First-principles data

r²SCAN run on Ba₂OTe [R3̄m] finished: magnetization M = 0.00 μB/atom
r2SCAN+rVV10 run on Ra₃ScPo₂S₃ [P4/nmm] finished: theoretical density = 6.49 g/cm^3, energy above the lowest-energy combination of other phases = 87 meV/atom, E_coh = 4.50 eV atom⁻¹
r²SCAN run on Ti2MoAl [P4/mmm] finished: volume = 16.1 Å³ per atom
r2SCAN+rVV10 run on AlTeI [Pnnm] finished: E_form = -0.64 eV atom⁻¹
r²SCAN run on Ti₂Ir₃Au [P4/nmm] finished: theoretical density = 15.69 g/cm^3, E_coh = 6.28 eV atom⁻¹, density of states at the Fermi energy = 0.465 per eV per atom
r²SCAN run on PdAgH [P4/mmm] finished: volume = 11.6 Å³ per atom
r²SCAN run on Sr₃BN₃ [P4/mmm] finished: r2SCAN high-frequency relative permittivity = 5.11
r²SCAN run on LaRh [Cmcm] finished: theoretical density = 8.50 g/cm^3, energy above the lowest-energy combination of other phases = 43 meV/atom, E_coh = 5.45 eV atom⁻¹, density of states at the Fermi energy = 0.34 per eV per atom
r²SCAN run on RbAu₅ [P6/mmm], (101̄0) facet finished: E_surf = 0.69 J m⁻²
HSE06 run on Ca3Mg2Sb2Te2 [R-3m] finished: calculated electronic band gap = 1.77 eV
VASP (LAK) run on Si on SiGe at −1% strain (remark: positive if it keeps its carrier in the second material) finished: valence-band lineup = 0.381 eV, ΔE_c = -0.302 eV
r2SCAN+rVV10 run on Ca₃La₈N₉H₂ [C2/m] finished: E_form = -1.38 eV atom⁻¹
ΔSCF r2SCAN run on diamond NV⁻ center under an applied strain of (−0.8, −0.8, −0.4)% finished: zero-phonon energy E_ZPL = 1.937 eV
r²SCAN run on RbAlMo2O8 [P-3m1] finished: volume = 16.7 Å³ per atom
r²SCAN run on CuScSe₂ [P3m1] finished: E_form = -1.28 eV atom⁻¹
Our DFT code (PBEsol) run on Al2O3: α-Al2O3 with 3 H added, in charge state +1, structure c6c77e finished: ΔE vs. initial structure = -1.14 eV
PBE run on Ni₆Co₃S₈ [R3̄m], (0001) facet, no spin finished: work function φ = 5.32 eV
Quantum ESPRESSO (PBE, unrelaxed) run on RhAl (B₂) with Al richness of 1 finished: A_{100}/A_total = 24.6 %, mean work function ⟨φ⟩ = 4.48 eV
r²SCAN run on Cu₃Ga₄Al [R3̄m], (101̄7) facet finished: E_surf = 0.99 J m⁻²
r²SCAN run on chalcopyrite BeCN₂ [I4̄2d] finished: E_form = -0.47 eV atom⁻¹
r²SCAN run on RbPd2P2 [P4/mmm] finished: magnetization M = 0.00 μB/atom
RPBE with the computational hydrogen electrode run on Pd/Rh(111) slab with an applied strain of −1.3% finished: overpotential for ORR = 0.569 V
RPBE run on RhCu₂Be₂ [P2/m], (001) facet finished: RPBE ΔE_ads(*H) = -0.47 eV, RPBE ΔE_ads(*N) = -0.91 eV, hydrogen adsorption energy minus nitrogen adsorption energy calculated with the RPBE functional = 0.44 eV
r²SCAN run on CdPbSb₂P₁₂ [Pnma] finished: magnetization M = 0.00 μB/atom